First-principles data

Calculations on CsTlMg2Cl6 (P-6m2) with LDA (remark: doubtful: it includes the strain energy of another functional's geometry) yield an enthalpy of mixing ΔH_mix from the P63/mmc end members CsMgCl3 and TlMgCl3 of 4.345 meV/atom.